{"formula": "ordered In0.5Ga0.5S0.25Te0.75", "sg": "Cm", "xc": "GGA-PBEsol", "calculated E_g [eV]": 0.00}
{"formula": "VCu3STe3", "sg": "R3m", "xc": "HSE", "calculated E_g [eV]": 1.13}
{"formula": "PdSrSb", "case": "slab cut parallel to the (11-20) plane, about 9 Å thick (on the ordered crystal's own axes)", "xc": "HSE", "calculated E_g [eV]": 0.00}
{"formula": "CaNi2Ga", "sg": "P63/mmc", "case": "(10-10) surface, 7.1 Å film", "xc": "HSE", "calculated E_g [eV]": 0.00}